Simulation summary

crystal, case, theory, remark, result
bare p(2x2) Si(100) slab with buckled Si–Si dimers, "band of the rock of CH3 bonded to Si (mixed with the antisymmetric Si-C stretch of CH3 bonded to Si; the 2nd highest in wavenumber of 3 such; 2 modes per cell) at the reacting site after the step SiMe3(NMe2) → SiMe3* + NMe2*, simulation cell of 1.2 nm²", DFT (PBEsol), "not checked against measurements; the product may have lower forms; rough, from few k-points", sum of the two in-plane components of the infrared intensity per cell 13 km/mol
α-cristobalite SiO2(101) with 4.9 NH2 per nm², "band of the rock of CH2 bonded to C and N (mixed with the rock of CH3 bonded to C; the lower in wavenumber of 2 such; one mode per cell) at the reacting site after the step N-H* + Hf(NEtMe)4 → N-Hf(NEtMe)3* + HNEtMe, 1.6 nm² cell", DFT (PBEsol), not checked against measurements; one of several forms of this termination; the product may have lower forms, infrared band strength per cell for out-of-plane polarisation 0.0 km/mol
amorphous Si3N4 at surface coverages of 4.3 nm⁻² for NH2 and 4.3 nm⁻² for NH, "band of the rock of NH2 bonded to Si (the higher in wavenumber of 2 such; one mode per cell), simulation cell of 1.2 nm²", DFT (PBEsol), "not checked against measurements; one small patch, and a learned potential made the glass", infrared band strength per cell for out-of-plane polarisation 5.7 km/mol